SevenNet-0 (machine-learned potential) run on Sc4RuCu2Ga (space group R-3m), neutral Ga vacancy, 32-atom cell, from the pure elements finished: defect formation energy = 1.79 eV